r2SCAN + SOC run on monoclinic CrPO₄·H₂O in C2/c finished: orbital contribution to the Cr magnetic moment with spins oriented along [1 0 0.77] = -0.024 Bohr magnetons, Cr orbital moment for magnetization along [3 0 −4] = -0.026 Bohr magnetons